According to r2SCAN+rVV10, Pb3Ti2O7 [Imm2] has a crystallographic density Dx of 8.30 g/cm^3, an energy above the convex hull of competing phases of 38 meV/atom and a cohesive energy per atom of 5.60 eV per atom.